{"formula": "monoclinic tantalum titanium manganese boride (TaTiMn4B2)", "sg": "#12", "case": "2:2 superlattice", "xc": "DFT (r2SCAN)", "remark": "doubtful: it includes the strain energy of another functional's geometry", "ΔHf [eV atom⁻¹]": -0.31}
{"formula": "FeCo3Al2", "sg": "P4/mmm", "xc": "DFT-LDA", "remark": "doubtful: it includes the strain energy of another functional's geometry", "ΔHf [eV atom⁻¹]": -0.44}
{"formula": "orthorhombic ZrCu intermetallic", "sg": "#65", "xc": "DFT-LDA", "remark": "doubtful: it includes the strain energy of another functional's geometry", "ΔHf [eV atom⁻¹]": -0.12}
{"formula": "CsGeI3", "sg": "R3m", "xc": "PET-OMat-S (machine-learned potential)", "ΔHf [eV atom⁻¹]": -0.97}
{"formula": "tetragonal Ti2RhAu3 intermetallic", "sg": "#99", "xc": "DFT (r2SCAN)", "ΔHf [eV atom⁻¹]": -0.56}
{"formula": "rhombohedral rubidium potassium copper phosphide (RbK2Cu3P2)", "sg": "#166", "xc": "DFT (r2SCAN)", "ΔHf [eV atom⁻¹]": -0.42}
{"formula": "YLu", "sg": "P-3m1", "case": "4 + 4 superlattice", "xc": "r²SCAN+SOC", "ΔHf [eV atom⁻¹]": 0.01}
{"formula": "cubic ordered CaMg0.75Cd0.25", "sg": "#229", "xc": "hybrid DFT (HSE06)", "ΔHf [eV atom⁻¹]": -0.13}
{"formula": "monoclinic CoFe6MnNi2Pd2", "sg": "#6", "case": "2:2 superlattice", "xc": "DFT (r2SCAN)", "remark": "doubtful: it includes the strain energy of another functional's geometry", "ΔHf [eV atom⁻¹]": 0.04}
{"formula": "W2CoIr", "sg": "Pmma", "case": "1 + 1 superlattice", "xc": "DFT (PBEsol)", "ΔHf [eV atom⁻¹]": -0.12}
{"formula": "Gd2VAsO8", "sg": "Pmma", "case": "2 + 2 superlattice", "xc": "DFT (PBEsol)", "ΔHf [eV atom⁻¹]": -2.74}
{"formula": "D022 NbAl3", "sg": "I4/mmm", "xc": "DFT (r2SCAN)", "ΔHf [eV atom⁻¹]": -0.49}